Calculated properties

LAK run on gamma-tin nitride finished: calculated E_gap = 1.14 eV [observed: band gap 1.55 eV (γ, spinel)]
PBEsol0 run on InB₃P₄ [P4̄3m], uniaxial [111] strain of +2.4% finished: calculated E_gap = 1.21 eV